Computed values

Formula; Symmetry; Theory; Result; experiment
KTlMgBr6; P-31c; r2SCAN+rVV10; "nearest neighbours (Mg–Br) 2.67 Å; nearest neighbours (Tl–Br) 2.76 Å; nearest neighbours (K–Br) 3.22 Å"; -
Cu-Au-Al compound Cu3Au8Al2; Cmmm; DFT-r2SCAN; "colour CIELAB (L*) 90; colour CIELAB (a*) 2; colour CIELAB (b*) 12; colour CIELAB (C*) 13"; -
cesium scandium vanadium oxide (Cs3ScV2O8); P-3m1; r2SCAN shifted to the HSE06 gap; "onset of direct absorption at 1 per μm 4.84 eV; computed onset above band gap 0.14 eV; onset of direct absorption at 10 per μm 5.16 eV; direct absorption at 589 nm 0.00 per μm; efficiency of an ideal solar cell 0.5 μm thick by direct absorption 0.0 %"; -
Mg-Pd-Pt compound Mg2PdPt5; Pbam; DFT-r2SCAN; "absorption of a small sphere in water (400 to 700 nm) 15 μm²/μm³; absorption of a small sphere in water (700 to 1350 nm) 3.8 μm²/μm³"; -
sodium hexasulfide (NaS3); P21/c; DFT-r2SCAN; volume 24 Å³/atom; -
cesium selenide (Cs2Se); Fdd2; r2SCAN+rVV10; mean electron mass 0.33 m_e; -
Ti2Ru; I4/mmm; DFT-r2SCAN; resistivity times mean free path along worst axis 20.6 ×10⁻¹⁶ Ω m²; -
monoclinic gallium(III) sulfide; -; DFT-r2SCAN; energy of formation -0.8 eV/atom; formation enthalpy -516.3 kJ/mol (298 K)
lanthanum iron silicide (LaFeSi2); R-3m; DFT-r2SCAN; "permittivity at 633 nm (ε1) 0.50; permittivity at 633 nm (ε2) 14"; -
La-Pd-Pt-Ga compound LaPdPt2Ga2; P-3m1; DFT-r2SCAN; "colour CIELAB (L*) 80; colour CIELAB (a*) 1; colour CIELAB (b*) 5; colour CIELAB (C*) 6"; -
SrCuAu4In2; R-3m; DFT-r2SCAN; "electrons per atom (filled shells, Cu 3d) 9.8; band centre from the Fermi level (filled shells, Cu 3d) -2.38 eV; electrons per atom (filled shells, Au 5d) 9.7; band centre from the Fermi level (filled shells, Au 5d) -4.73 eV; electrons per atom (filled shells, In 5s) 1.4; band centre from the Fermi level (filled shells, In 5s) -5.79 eV"; -
calcium bismuth phosphide (Ca3BiP); P2/m; DFT-HSE06; "computed least direct gap 0.11 eV; computed band gap with spin-orbit coupling 0.00 eV"; -
ytterbium indium carbide (Yb3InC); Pm-3m; DFT-r2SCAN; "mean Bader charge (Yb) 1.36 e; mean Bader charge (In) -1.95 e; mean Bader charge (C) -2.12 e"; -
barium lanthanum molybdenum oxide (Ba2LaMoO6); P21/c; r2SCAN+U; magnetisation 0.073 T; -
Sc5N4; R-3m; DFT-r2SCAN; computed band gap 0.0 eV; -
YVSb3; Pbcm; DFT-r2SCAN; "mean Bader charge (Y) 1.68 e; mean Bader charge (V) 0.81 e; mean Bader charge (Sb) -0.83 e"; -
potassium protactinium tin sulfide (K3PaSn2S6); C2/m; r2SCAN+rVV10 shifted to the HSE06 gap; "computed onset above band gap 0.53 eV; onset of direct absorption at 10 per μm 3.02 eV; direct absorption at 589 nm 0.00 per μm; efficiency of an ideal solar cell 0.5 μm thick by direct absorption 9.3 %"; -
cesium sodium titanium oxide (CsNaTiO3); Cmcm; DFT-r2SCAN; "electron mass (along c) 1.2 m_e; electron mass (along a) 2.4 m_e; electron mass (along b) 6.1 m_e"; -
Sr2CuAgP2; P-6m2; DFT-r2SCAN; "field gradient Vzz (Sr) -1.51 ×10²¹ V/m²; field gradient's asymmetry (Sr) 0.00; quadrupole coupling size (Sr) 11.1 MHz; highest NQR line (Sr) 1.85 MHz; field gradient Vzz (Cu) 9.95 ×10²¹ V/m²; field gradient's asymmetry (Cu) 0.00"; -
K3AuO; Pm-3m; r2SCAN+rVV10; energy of formation -0.8 eV/atom; -
barium neptunium selenide (Ba4NpSe6); R-3c; r2SCAN+rVV10; "field gradient Vzz (Se) 2.11 ×10²¹ V/m²; field gradient's asymmetry (Se) 0.77"; -
vanadium dioxide (VO2); P-1; r2SCAN+U; "mean Bader basin volume (V) 7.7 Å³; mean Bader basin volume (O) 13.8 Å³"; -
Sc-Mg-Zn compound ScMgZn2; Cmcm; DFT-r2SCAN; "nearest neighbours (Mg–Zn) 2.75 Å; nearest neighbours (Sc–Zn) 2.86 Å"; -
Na2TbMoO4(PO4); Ibca; DFT-r2SCAN; "quadrupole coupling size (Mo) 2.79 MHz; highest NQR line (Mo) 0.791 MHz; field gradient Vzz (P) 1.36 ×10²¹ V/m²; field gradient's asymmetry (P) 0.12"; -
C4H20Cl4CoN2O4; P-1; r2SCAN+U+rVV10; "bulk over shear modulus 2.07; longitudinal sound speed 4.21 km/s; transverse sound speed 2.28 km/s; mean sound speed 2.54 km/s; Debye temperature 356 K; minimum lattice thermal conductivity 1.1 W/(m K)"; -
V-Mn-Al compound VMnAl; I4mm; DFT-r2SCAN; "colour CIELAB (L*) 77; colour CIELAB (a*) 1; colour CIELAB (b*) -1; colour CIELAB (C*) 1"; -
YC2; C2/m; DFT-r2SCAN; "permittivity at 633 nm (ε1) 1.5; permittivity at 633 nm (ε2) 9.6"; -
Sc2FeRu3; R-3m; DFT-r2SCAN; "site moments (Sc) -0.18 μB; site moments (Fe) 2.70 μB; site moments (Ru) 0.06 μB"; -
sodium indium sulfide (NaInS2); R-3m; DFT-HSE06; "computed least direct gap 3.03 eV; computed band gap with spin-orbit coupling 2.80 eV"; band gap 2.3 eV
strontium manganese hafnium sulfide (Sr2MnHfS5); Cmc21; r2SCAN shifted to the HSE06 gap; "computed onset above band gap 0.44 eV; onset of direct absorption at 10 per μm 3.15 eV; direct absorption at 589 nm 0.42 per μm; efficiency of an ideal solar cell 0.5 μm thick by direct absorption 12.5 %"; -
MnP2O7; P63/m; r2SCAN+U; "hole mass (in the ab plane) 4.8 m_e; hole mass (along c) 4.7 m_e"; -
Mg-Co-Rh compound MgCoRh2; P4/mmm; DFT-r2SCAN; "quadrupole coupling size (Co) 25.7 MHz; highest NQR line (Co) 5.50 MHz; field gradient Vzz (Rh) -0.13 ×10²¹ V/m²; field gradient's asymmetry (Rh) 0.00"; -